Task: estimate the ωB97X-D3(BJ) result for gaseous Rh(CH3O)(chd) (chd: 1,3-cyclohexadiene).
Answer: dipole moment 2.86 D

Q: What does LAK with a full core hole on r2SCAN geometries give for an O atom (neighbours Ga at 1.81 Å (which has 4 O), Ga at 1.91 Å (6 O), Ga at 1.95 Å (5 O)) in amorphous Ga2O3 (defect-free, quenched sample 5, 1 eV broadening, energy scale calibrated to ZnO's measured peak) (remark: such values missed their lab check; a learned potential made the glass)?
A: The onset of the O K-edge absorption (where the cross-section reaches 0.25 Mb) is 532.85 eV, the centroid of the O K-edge absorption (over 528 to 548 eV) is 539.27 eV, the peak energy of the O K-edge absorption (1st of 3 peaks) is 535.1 eV, the peak energy of the O K-edge absorption (2nd of 3 peaks) is 537.6 eV and the peak energy of the O K-edge absorption (3rd of 3 peaks) is 541.7 eV.

Task: estimate the RPBE//rev-vdW-DF2 result for the decomposition of surface-bound CHNH to surface-bound CH and NH on aluminum-terminated NiAl(100) (remark: not checked against measurements).
Answer: reaction energy (each species adsorbed separately) -0.19 eV

Q: What does DFT-HSE06 give for Hf-site Y neighboring a Cu interstitial defect in monoclinic hafnium oxide in P2_1/c (charge -1, spin 1/2, about C1 symmetry, nucleus: O with 4 Hf at 2.10 to 2.32 Å, 2.88 Å from the atom with the most spin) (remark: this charge is never the stable one)?
A: The net p spin on the atom (in its PAW sphere) is 0.031 electrons.

Task: estimate the PBEsol ΔSCF on r2SCAN+rVV10 geometries result for a surface Al atom (bonded to 3 O, and to S of the adsorbate; level with the adsorbate-free surface's top heavy atom) beside reacted EtSH (split into C2H5S (on Al) and H (on O)) on bare a-Al2O3 (coverage 0.90 per nm²) (remark: its lab check passed, but had no case like this; one small patch, and a learned potential made the glass; its calibration, in a metal, may not carry over; other products may be lower).
Answer: core-level Al 2p3/2 binding energy (from the vacuum level of the adsorbate-free surface, calibrated to one measured line) 79.17 eV

Q: What does HSE06 on r2SCAN geometries give for a Ga atom (bonded to 4 O at 1.85 to 1.91 Å) in In-Ga-Zn oxide (amorphous, 10:1:1 metal atomic ratio) (defect-free, quenched sample 6) (remark: such values missed their lab check; a learned potential made the glass)?
A: The quadrupole coupling C_Q of ⁷¹Ga is 18.7 MHz.

Q: What does RPBE//r2SCAN+rVV10 give for the etch step (*Ge)(*Si)(*SiH)SiF + HF(g) + H2O(g) → (*Ge)(*Si)SiF2 + *SiH2 + H2O(g) (HF breaking the Si-Si dimer bond, with H2O as the proton's relay; Ge in place of one of the site's Si neighbours) on Si(100)-(2×1) surface with every surface dimer terminated by one H per atom (1.18 nm² cell) (remark: r2SCAN+rVV10 missed its lab check on barriers)?
A: The activation barrier (from the adsorbed state) is 1.19 eV.

Task: estimate the binary-encounter-Bethe (BEB) theory on Hartree-Fock orbitals with an ωB97M-V threshold result for gaseous RuCl2 (name: ruthenium dichloride) (remark: not checked against measurements).
Answer: electron-impact ionization rate coefficient (Maxwellian electrons, kT = 2 eV) 1.9e-16 m³/s and electron-impact ionization rate coefficient (Maxwellian electrons, kT = 3 eV) 1.9e-15 m³/s

Q: What does r2SCAN+rVV10//rev-vdW-DF2 give for CH2NN_ads on platinum (111) (remark: the same calculation in rev-vdW-DF2 missed its lab check)?
A: The formation energy (against CH4(g), NH3(g) and H2(g)) is 3.23 eV.

Task: estimate the PBEsol ΔSCF on r2SCAN+rVV10 geometries result for an N atom (bonded to 2 C and Si, and to Ga of the surface) of intact adsorbed SiMe3(NMe2) on clean GaN(10-10) slab (coverage 1.01 per nm²) (remark: not checked against measurements; at best metastable, as a reacted form is lower).
Answer: core-level N 1s binding-energy shift (relative to N bonded to 2 C and Si in gaseous SiMe3(NMe2)) 0.96 eV

Task: estimate the DFT-r2SCAN result for an O atom (neighbours Ga at 1.85 Å (which has 4 O), Ga at 1.93 Å (5 O), Ga at 1.93 Å (5 O); 3.09 Å from the defect) at an O vacancy (charge 0; the missing O was bonded to 3 Ga; nearest metals Ga at 1.6 Å, Ga at 1.7 Å, Ga at 2.3 Å, Ga at 2.9 Å and Ga at 3.1 Å) in non-crystalline In-Ga oxide of metal composition In:Ga = 1:2 (remark: not checked against measurements; a learned potential made the glass; with the core hole its sign may differ).
Answer: initial-state O 1s binding-energy shift (relative to its element's mean in the defect-free film) 0.04 eV and initial-state O 1s binding-energy shift (relative to the same atom without the defect) 0.30 eV

Q: What does r2SCAN+rVV10 give for an antiparallel bilayer of Sb2Te3 sliding from AbCaB CbAcB to AbCaB AcBaC stacking (sites lettered from the bottom, anions in capitals) (remark: this method missed its lab check)?
A: The width of a shear domain wall (Frenkel-Kontorova model) is 3.64 nm.

Q: What does r2SCAN+rVV10 give for a gain peak (mostly the O-H stretch of weakly hydrogen-bonded OH bonded to Si; the higher in wavenumber of 2 such) in the infrared difference spectrum (after less before, reacting groups only, field normal to the surface, 20 cm-1 line width) of the step O-SiMe3* + [AlMe2(OiPr)]2 → O-Al2Me3(OiPr)2* + SiMe4 (earlier: SiMe3(NMe2) binds at O-H and loses NMe2 as HNMe2) on SiO2(101) (α-cristobalite, 4.9 single silanols/nm²) (1.6 nm² cell) (remark: not checked against measurements; the product may have lower forms)?
A: The infrared intensity gained (per cell, as that of one line of the same height) is 73 km/mol.

Q: What does harmonic transition-state theory on r2SCAN+rVV10//rev-vdW-DF2 give for Ta(NH)I4* → Ta(NH)I3* + I* on the N-terminated ε-TaN(10-11) surface (remark: the same calculation in rev-vdW-DF2 missed its lab check on barriers; a pose with a barely broken bond is lower)?
A: The log10 of the backward rate constant in s⁻¹ (300 °C, per site at unit coverages) is 8.5.

Task: estimate the HSE06-D3(BJ)//r2SCAN+rVV10 with a ωB97M-V cluster correction result for the etch step (*Ge)2GeCl2 + HF(g) → (*Ge)GeCl2F + *GeH (HF breaking the Ge-Ge back bond; once the site has reacted with 1 Cl2) on Ge(100)-(2×1), with one Cl on each dimer atom (1.28 nm² cell) (remark: not checked against measurements; includes the strain of a crowded layer).
Answer: adsorption energy before reaction (negative if bound) -0.32 eV and reaction energy (from the separated reactants to the product) -0.78 eV

Task: estimate the ωB97M-V/SMD//B3LYP-D4 result for the first intermediate in the aqueous cleavage of the Si-N bond of Si(OSiH3)2(NH2)-NHSiH3 (a cluster model of silicon oxynitride) by two HF (3 further explicit waters, etchant at 1 mol/L, its parts already together, associative path; at this point: adduct).
Answer: Si-N Wiberg bond order (bond to the leaving group) 0.75, intrinsic atomic orbital charge on the central Si 1.84 e, intrinsic atomic orbital charge on the leaving N -1.17 e and Si-F Wiberg bond order (new bond) 0.47

Task: estimate the rev-vdW-DF2 result for the elementary step cyclo[CH2CH2CH2CH2CH2CH2]* → cyclo[CH2CH2CH2CH2CH2CH]* + H* on the Al/Ru-terminated RuAl(110) surface (remark: this method missed its lab check).
Answer: activation barrier from the adsorbed reactant 0.69 eV and energy of the transition state relative to the gas-phase reactant -0.06 eV

Q: What does DFT-r2SCAN give for Pmc21 MgZnO2 doped with 1.3×10^21 cm^-3 Ce on Zn sites (6.25% substitution) (ordered alloy, periodic array of neutral dopants, at the undoped r2SCAN lattice, no spin-orbit coupling) (remark: the same calculation in HSE06 missed its lab check; dopant states pin the Fermi level, so the carrier count is an estimate)?
A: The Fermi level above the valence band edge is 3.673 eV, the rise of the absorption edge is 1.028 eV, the optical effective mass of the electrons is 0.530 m_e and the unscreened plasma energy is 1.71 eV.

Q: What does RPBE on rescaled rev-vdW-DF2 geometries give for an interstitial S atom beneath the Mo(111) surface (1.9 S atoms/nm², most stable site 2.15 to 4.3 Å deep) (remark: the same calculation in rev-vdW-DF2 missed its lab check on pure metals; metastable, as a structure with a displaced host atom lies over 1 eV lower)?
A: The absorption energy (S taken from gaseous H2S minus H2, negative if exothermic) is 3.63 eV and the energy relative to S on the surface is 5.88 eV.

Task: estimate the RPBE//r2SCAN+rVV10 result for the ligand transfer O* + COF2 → O-COF* + F*, which hands F to a top In atom (originally bonded to 5 O) on pristine bixbyite In2O3(111) surface (1.78 nm² cell) (remark: not checked against measurements; a barrierless path may exist; a higher saddle may lie on the way; the saddle covers only a later part of the step).
Answer: activation barrier (from the adsorbed state) 0.02 eV and transition-state energy (relative to the separated reactants) -0.20 eV

Q: What does HISS give for interstitial O in amorphous In-Ga-Zn oxide (In:Ga:Zn = 2:1:2) (at a site where it rests at charge 0 as a peroxide ion, with O bonded to Zn at 1.95 Å, In at 2.14 Å, and O bonded to In at 2.17 Å, In at 2.34 Å) (remark: a learned potential made the glass; not checked against measurements, and a related check on crystals missed; a single hole may be bound too weakly; one site in one model)?
A: The effective correlation energy U is -0.88 eV.

Q: What does HSE06-D3//r2SCAN+rVV10 give for RuCp2 adsorbed on hydroxylated monoclinic ZrO2(-111), with 2.3 terminal OH, 2.3 bridging OH and 2.3 H2O per nm² (coverage 0.75 per nm², intact) (remark: not checked against measurements)?
A: The adsorption energy (negative if bound) is -0.94 eV.

Task: estimate the r2SCAN+rVV10 result for a Cl atom (bonded to Hf; Cl-Hf 2.33 Å) of intact adsorbed HfCl4 on clean 4H-SiC (11-20) (coverage 0.93 per nm²).
Answer: height above the adsorbate-free surface's top heavy atom 3.7 Å

Task: estimate the PBEsol on HSE06 geometries result for Co on Ga's site in InGaZnO4 in P2/m (Ga and Zn ordered in rows, charge -1, spin 3/2, about Cs symmetry, nucleus: In with 6 O at 2.15 to 2.22 Å, 3.6 Å from the atom with the most spin, mean of 2 alike) (remark: rough, as it's sensitive to the k-mesh; the isotropic part lacks core polarization).
Answer: isotropic ¹¹⁵In hyperfine coupling a 6.24 MHz and axial ¹¹⁵In hyperfine coupling b (A∥ = a + 2b) 0.59 MHz

Task: estimate the PBE0-D3(BJ)/SMD//B3LYP-D4 result for the HF-mediated splitting of the Sc–O bond in the Sc(OH)2(H2O)-OSi(OH)3 cluster model of scandium silicate in aqueous media (3 further explicit waters, etchant at 1 mol/L, an alternative to the lowest path found, a path on which the metal first binds the new group) (remark: this method missed its lab check; the metal has fewer neighbors than in many solids, so may react far more easily than its film; the metal may hold too few waters; ωB97M-V's barriers on metals are below measured ones; forms with a further bridge, which can be much lower, were left out).
Answer: Gibbs energy barrier at 25 °C (largest rise from the reactants or any minimum reached first) 43.2 kJ/mol

Q: What does r2SCAN+rVV10 give for a free-standing (110) film of 6 cation layers cut from rutile (P42/mnm) TiO2 (2×1 cell, bare, doped with 1 Ce for Ti per 38 Å² cell, dopants in the outermost cation layer) (remark: this method missed its lab check)?
A: The segregation energy from the film's middle (negative if favorable) is -0.813 eV per Ce.

Task: estimate the rev-vdW-DF2 result for an ordered monolayer of the phosphonic acid C6H7O3P (R-PO(OH)2 → RPO3* + H2, R = phenyl) on adsorbate-free Al(111) surface (4.15 molecules per nm², 2 per cell).
Answer: mean number of bonds to the surface 3 per molecule and mean bond length from the molecule's O to the surface's Al 1.86 Å

Q: What does DFT-HSE06 give for an O vacancy holding one H (charge 0; as H on metal; the missing O was bonded to 1 In and 2 Ga; nearest metals Ga at 1.8 Å, Ga at 2.3 Å, Ga at 3.1 Å, In at 3.4 Å and Ga at 3.5 Å) in In-Ga-Zn oxide (amorphous, 1:2:1 metal atomic ratio) (remark: not checked against measurements; a learned potential made the glass)?
A: The energy relative to the mean of the two neighbouring charge states (positive if this form is never stable) is 0.77 eV.

Task: estimate the PBE0-D3(BJ)//ωB97X-D3(BJ) result for the reaction of PtHCl(CO)2 with H2 to form PtH2(CO)2 and HCl in the gas phase (remark: the same calculation in ωB97M-V missed its lab check on activation energies).
Answer: activation enthalpy at 298 K (from separated reactants, singlet path) 113.9 kJ/mol

Q: What does r2SCAN+rVV10 give for an isolated N atom adsorbed on the basal plane of single-layer 1T-PtS2?
A: The distance to the nearest S atom (at the easiest hop's saddle) is 1.62 Å, the height above the clean surface's outermost atom (at the easiest hop's saddle) is 1.14 Å, the Bader charge (at the easiest hop's saddle) is -0.92 e and the magnitude of its Hirshfeld spin moment (at the easiest hop's saddle) is 0.26 μB.

Task: estimate the RPBE//rev-vdW-DF2 result for the decomposition of surface-bound CHCHCCHCCH to surface-bound CHCCHCCHC and hydrogen adatom on Rh(100) (remark: not checked against measurements).
Answer: reaction energy (each species adsorbed separately) 0.08 eV

Q: What does PBEsol on HSE06 geometries give for Al-site Cr in wurtzite aluminum nitride in P6_3mc (charge +2, spin 1/2, about Cs symmetry, nucleus: Al with 4 N at 1.86 to 1.99 Å, 3.11 Å from the atom with the most spin, mean of 4 alike)?
A: The quadrupole coupling eQVzz/h of ²⁷Al is 9.23 MHz and the net spin on the atom (in its Voronoi cell) is 0.006 electrons.